According to r2SCAN+SOC, Hf2CuAl (Amm2) has a ΔHf of -0.27 eV/atom.
According to HISS, CoIrNi4Cu2 (I4/mmm) (remark: doubtful: it relaxed to a cell whose proportions differ from the given one's by over 8%) has a mean atomic volume of 12.5 Å³ per atom.